Calculated properties

- gas-phase reaction Hf(OH)2F2 + H2O → Hf(OH)3F + HF: ωB97X-D3(BJ) entropy of reaction at 298 K and 1 bar 2.7 J/(mol K), zero-point vibrational energy contribution to the heat of reaction -5.1 kJ mol⁻¹
- gas-phase reaction In(CH3)3 + HBr → In(CH3)2Br + CH4: ωB97X-D3(BJ) entropy of reaction at 298 K and 1 bar -18.0 J/(mol K), zero-point vibrational energy contribution to the heat of reaction 13.3 kJ mol⁻¹
- insertion MoOCl3(g) + SiF2(g) → MoO(SiClF2)Cl2(g): ωB97X-D3(BJ) entropy of reaction at 298 K and 1 bar -177.1 J/(mol K), zero-point vibrational energy contribution to the heat of reaction 8.1 kJ mol⁻¹
- bimolecular gas-phase exchange WH2(O)Cl2 + SiH4 → WH3(O)Cl + SiH3Cl: ωB97X-D3(BJ) entropy of reaction at 298 K and 1 bar 16.0 J/(mol K), zero-point vibrational energy contribution to the heat of reaction 2.4 kJ mol⁻¹
- protonolysis reaction Ti(CH3)Cl3 + HN(CH3)2 → Ti(N(CH3)2)(CH3)Cl2 + HCl in the gas phase: ωB97X-D3(BJ) entropy of reaction at 298 K and 1 bar -8.1 J/(mol K), zero-point vibrational energy contribution to the heat of reaction -13.1 kJ mol⁻¹
- Ir(CH2CHCH2)(CO)3 + SiH2Cl2 → IrH(CH2CHCH2)(SiHCl2)(CO)3 (gas phase, oxidative addition): ωB97X-D3(BJ) entropy of reaction at 298 K and 1 bar -166.2 J/(mol K), zero-point vibrational energy contribution to the heat of reaction 4.2 kJ mol⁻¹
- the gas-phase protolysis ScCp2Cl + CH3OH → Sc(CH3O)Cp2 + HCl: ωB97X-D3(BJ) entropy of reaction at 298 K and 1 bar -22.1 J/(mol K), zero-point vibrational energy contribution to the heat of reaction -13.0 kJ mol⁻¹
- gas-phase reaction [Ca(NH2)2]2 → 2 Ca(NH2)2: PBE0-D3(BJ) (remark: not checked against measurements) reaction entropy at 298 K and 1 bar 188 J/(mol K)
- gas-phase abstraction Rh(CH3NC(CH3)NCH3)(CO)2 + Cl → Rh(CH3NC(CH2)NCH3)(CO)2 + HCl, Me-amd: N,N'-dimethylacetamidinate: ωB97X-D3(BJ) entropy of reaction at 298 K and 1 bar 19.7 J/(mol K), zero-point vibrational energy contribution to the heat of reaction -17.8 kJ mol⁻¹
- gas-phase ligand exchange Pt(MeCp)(CH3)3 + SiH2Cl2 → PtH(MeCp)(CH3)2 + SiHCl2CH3: ωB97X-D3(BJ) entropy of reaction at 298 K and 1 bar 11.5 J/(mol K)
- Pt(CH3)2(CO) + CH3CH2I → Pt(C2H5)(CH3)2I(CO) (gas phase, oxidative addition): ωB97X-D3(BJ) (remark: the path may end in a higher isomer of the product) entropy of reaction at 298 K and 1 bar -180.9 J/(mol K), zero-point vibrational energy contribution to the heat of reaction 7.7 kJ mol⁻¹
- reaction of MoI4 with SiH2Cl2 to form Mo(SiHCl2)I3 and HI in the gas phase: ωB97X-D3(BJ) entropy of reaction at 298 K and 1 bar -5.0 J/(mol K), zero-point vibrational energy contribution to the heat of reaction -7.2 kJ mol⁻¹